When B2AsSb (P-4m2) (+4.5% shear strain between [100] and [001]) is calculated with DSH, the calculated band gap is 1.18 eV.